1. lutetium-doped wurtzite GaN (8.33% of cation sites), (0001) film, ε_xx = ε_yy = 0%, single SQS cell (Ga₄₄Lu₄N₄₈): DFT-LDA (remark: not checked against measurements) longitudinal acoustic velocity along c (open circuit) 7.28 km s⁻¹
2. LuCu₄Al₈ (I4/mmm), r²SCAN geometry: r²SCAN + Boltzmann transport with a constant mean free path (remark: this method missed its lab check; the bands' parts of the mean Hall coefficient nearly cancel, so unequal scattering could change even its sign) 295 K Hall concentration (unsigned, from the mean Hall coefficient) 6.80 ×10²² cm⁻³, Hall mobility per nanometre of carrier mean free path (T = 295 K) 0.540 cm2/V·s